DFT results

amorphous In-Ga-Zn-O (In:Ga:Zn = 3:1:1), O atom (bonded to 2 In and 2 Zn; 2.81 Å from the defect) at an O vacancy (charge 0; the missing O was bonded to 2 In and 2 Zn; nearest metals Zn at 1.4 Å, Zn at 1.5 Å, In at 2.4 Å, In at 2.6 Å and Zn at 3.6 Å); LAK on r²SCAN geometries (remark: such values missed their lab check; a learned potential made the glass); C_Q (e²qQ/h) of ¹⁷O: -2.63 MHz
single adsorbed Al atom on Al(111) surface-alloyed with Au to 25% of the top layer; transition-state theory on RPBE with r²SCAN+rVV10's prefactor (remark: not checked against measurements; the added element's arrangement is assumed; the prefactor is assumed, and may be tenfold off); per-path rate constant for adatom exchange with a surface atom at 25 °C: 2.9e+10 s⁻¹; per-path rate constant for adatom exchange with a surface atom at 100 °C: 8.2e+10 s⁻¹
α-cristobalite SiO2(101) with 4.9 single silanols per nm², band of the bend of OH bonded to Si (mixed with the Si-O stretch of OH bonded to Si; motion of the slab's own bonds; 3 modes per cell) at the reacting site after the step O-H* + HfI4 → O-HfI3* + HI, 1.6 nm² cell; rev-vdW-DF2 (remark: not checked against measurements; the product may have lower forms; less sure, as it couples to atoms that were held); integrated IR absorption intensity per cell, polarised along the surface normal: 150 km/mol
Mo1 N1 [Pnma, no. 62], Br at a vacancy trap on the Mo sublattice, Br in V_Mo (5 Mo, 6 N nearby), displaced host N, solution energy with vacancy formation, Br from HBr, H2 released, μ_Mo = elemental Mo; RPBE on rescaled r²SCAN geometries (remark: not checked against measurements; the defect's cell may have distorted, which slightly raises its energy; the small cell strains the trapped impurity, raising its energy); dissolution energy neglecting zero-point vibrations: 6.86 eV; heat of solution with the ZPE correction calculated in r2SCAN: 6.87 eV
Si3H8* → SiH3SiH2* + SiH3* on Nb-precovered, Si-terminated NbSi2(10-12) (16.9 Nb/nm²), slab cell with a surface area of 1.53 nm²; optB88-vdW//rev-vdW-DF2 (remark: the same calculation in rev-vdW-DF2 missed its lab check on clean surfaces' barriers; the surface itself rearranges; the layer rearranges into a lower form than its reference; the layer is metastable; only an estimate, as no saddle converged; a reactant or product has no intact minimum; the clean surface's value is doubtful); transition-state destabilisation relative to the clean surface, both energies referenced to the gas (positive = less stable): -1.26 eV
bare monoclinic HfO2(-111) slab, one impact of a neutral 25 eV Br atom, θi = 0°, aimed at a spot 0.1 Å from the highest-lying Hf atom, trajectory line 1.69 Å from O lying at the top and 0.10 Å from Hf lying 0.9 Å below the top, T = 0 K, depth counted down from the host's highest atom, negative above it; r²SCAN molecular dynamics (remark: the total energy wasn't well conserved; one trajectory, not a mean); slab kinetic energy at 551.4 fs: 5.81 eV
β-Si3N4 [P6_3/m, no. 176], O_i-O_i pair, spin magnetic moments of 0 and 1 μB in charge states 0 and -1, respectively, metastable in charge state -1; r²SCAN; offset ΔQ of the potential energy curve minima for charge states 0 and -1: 2.79 amu^½ Å; max. atomic displacement, 0/-1: 0.44 Å
Ge(111), with one H on each top Ge atom, etch step I(g) → I (on its neighbour Ge), with the surface's Ge-Ge (the named bond) parted, which frees GeI3 (the first reaction of I• near the Ge-Ge back bond of (*Ge)GeI3), 1.25 nm² cell; transition-state theory on HSE06-D3(BJ)//r²SCAN+rVV10 (remark: this method missed its lab check on barriers; a barrierless path may exist; a lower path may exist; another bond may react more easily; semilocal DFT tends to lower or remove radicals' barriers); log10 of the first-order rate constant in s⁻¹ for reaction of the adsorbed reactant at 25 °C: -1.2; log10 of the first-order rate constant in s⁻¹ for reaction of the adsorbed reactant at 250 °C: 4.7; log10 of the first-order rate constant in s⁻¹ for reaction of the adsorbed reactant at 600 °C: 7.9